{"compound": "3C-SiC", "space_group": "F-43m", "system": "(110) surface, 9.3 Å film, hydrogen-capped", "method": "DFT (LDA)", "conduction band minimum below the vacuum level [eV]": 3.29}